First-principles data

Calculations on Co1 Ni1 Si4 (P4/mmm) with DFT (PBE) yield a bulk elastic modulus of 166 GPa. With DFT (PBEsol), we obtain for calcium difluoride(001) surface (Pnma) (13.9 Å thin film) a mean nearest-neighbour distance of 2.264 Å, a film thickness (nucleus to nucleus) of 12.82 Å and a minimum interatomic distance of 2.209 Å. With DFT (PBEsol), we obtain for the (10-10) surface of AuCuIn2 (P-3m1) (7.3 Å film) (remark: doubtful) a mean density of states in a window of roughly ±0.2 eV centred on E_F of 0.530 states/eV per atom. With MACE-MPA-0+D3(BJ) (machine-learned potential), we obtain for a sheet of 4H-stannic sulfide (3L) an energy of cleavage of 0.38 J/m2. Calculations on the (11-20) surface of In2Ga2AlSb5 (R3m) (6.8 Å film) with hybrid DFT (HSE06) yield a valence band maximum below the vacuum level of 5.01 eV. Calculations on a Si dopant on a P site (site 2 of 2) in Al4 As1 P2 Sb1 (Pm) (doped with 12.5% silicon) with hybrid DFT (HSE06) yield a calculated largest E_g near the Fermi energy of 0.813 eV, a calculated HOMO-LUMO gap of 0.000 eV, a total spin magnetic moment of the cell of 1 Bohr magnetons and a maximum local spin moment of 0.153 Bohr magnetons. With DFT (PBE), we obtain for Al2 Co1 Rh1 (P4/mmm) (remark: without LO-TO splitting) a maximum zone-center phonon frequency (no LO-TO splitting) of 410 cm⁻¹. Calculations on WZ indium monoarsenide(10-10) surface (3.7 Å thin film) with DFT (PBEsol) yield a surface energy γ of 0.43 J/m2. In experiments on InAs (F-43m), the surface energy is 0.43 J/m² (single crystal, (110) face, indentation). With revPBE+D3, we obtain for θ-Al2O3 (C2/m) a ΔH_f of -2.97 eV/atom. When Al2O3 (rhombohedral, R-3c) is measured, the formation enthalpy is -1675.7 kJ/mol (298 K). With DFT (PBEsol), we obtain for Ba3TaTi2O9 (Cmmm) a mean density of states in a window of roughly ±0.4 eV centred on E_F of 0.189 states/eV per atom. With DFT (r2SCAN), we obtain for rock-salt germanium carbide a mean density of states in a window of roughly ±0.2 eV centred on E_F of 0.387 states/eV per atom and a mean Fermi velocity ⟨v_F⟩ of 7.159 10⁵ m/s. Calculations on zinc-blende gallium mononitride(110) surface (F-43m) (11.3 Å thin film) with WC yield a CBM depth below vacuum of 4.42 eV. When GaN (P63mc) is measured, the electron affinity is 4.1 eV. Calculations on substitutional Br in elemental selenium (P3121) (sublattice concentration 1/27) with PET-OMAD-S+D3(BJ) (machine-learned potential) yield a ΔE_sub of 0.02 eV. With DFT (r2SCAN), we obtain for a neutral vacant Cd site in Al2 Cd1 (I4/mmm) (27 atoms/cell) a mean density of states in a window of roughly ±0.4 eV centred on E_F of 0.413 states/eV per atom. With DFT (PBE), we obtain for the (001) face of clausthalite (lead monoselenide) (9.3 Å thin film) a CBM depth below vacuum of 3.74 eV. In experiments on PbSe (Fm-3m), the electron affinity is 4.2 eV. With DFT (PBEsol), we obtain for Hf2 N4 V1 Zr1 (Cmmm) a ΔH_f of -1.67 eV/atom.